Calculations on Mo(110) on Hf-ended SrHfO3(101) (orthorhombic perovskite structure) with r²SCAN+rVV10 yield an interlayer distance at the interface of 1.82 Å.